Simulation summary

Within r2SCAN+rVV10, antipolar orthorhombic (Pbca) Hf$_{0.5}$Zr$_{0.5}$O$_2$ doped with 3.12 cat.% Ca, charge-compensated by oxygen vacancies on 1.56% of the O sites (clamped to the polar phase's (111) plane at 0% biaxial strain, in its own lowest orientation, one quasi-random Zr16Hf15CaO63 cell) is found to have an average Bader charge of Ca of 1.58 e, an average Bader charge of Hf of 2.73 e, an average Bader charge of Zr of 2.69 e and an average Bader charge of O of -1.36 e.
Within r2SCAN+rVV10, ZrO$_2$:Ca (Pca2₁, 3.12% cation-site substitution, 1.56% of O sites vacant for charge balance) ((111) film at -1% biaxial strain, one quasi-random Zr31CaO63 cell) is found to have an average Bader charge of Ca of 1.58 e, an average Bader charge of Zr of 2.68 e and an average Bader charge of O of -1.35 e.